A Ga atom occupying a Sn lattice site (GaSn) in Ca4SnP (P4/mmm) (1 of 4 replaced) was studied in r2SCAN+SOC, where its electronic density of states near the Fermi level (within about 0.4 eV) equals 0.345 states/eV per atom.

Cd substituting for Al in Mo5RuAgAl (Pmm2) (1 in 4) was studied in DFT-HSE06, where its electronic density of states near the Fermi level (within about 0.4 eV) equals 0.452 states/eV per atom.

Within DFT-r2SCAN, a Cr atom occupying a Mo lattice site (CrMo) in Ti2MoPd (P4/mmm) (1 of 8 replaced) is found to have an electronic density of states near the Fermi level (within about 0.4 eV) of 0.705 states/eV per atom.

Within DFT-r2SCAN, AlZrTe (P4/nmm) is found to have an electronic density of states near the Fermi level (within about 0.4 eV) of 0.648 states/eV per atom.

Within DFT-r2SCAN, the neutral Si vacancy (VSi) in Zr3Co4Ge2Si2 (Immm) (supercell size: 33 atoms) is found to have an electronic density of states near the Fermi level (within about 0.4 eV) of 0.685 states/eV per atom.

A Se atom occupying an O lattice site (SeO) (site 1 of 4) in Ba2Nb5O9 (P4/mmm) (1 of 18 replaced) was studied in DFT-r2SCAN, where its electronic density of states near the Fermi level (within about 0.4 eV) equals 0.245 states/eV per atom.

Within DFT (LDA), a Ga atom occupying an Al lattice site (GaAl) (next to 3 Ag and 9 Al) in AgCuAl2 (P3m1) (1 of 18 replaced) is found to have an electronic density of states near the Fermi level (within about 0.4 eV) of 0.296 states/eV per atom.

Ti2MoC2Si (P3m1) was studied in DFT-HSE06, where its electronic density of states near the Fermi level (within about 0.4 eV) equals 0.314 states/eV per atom.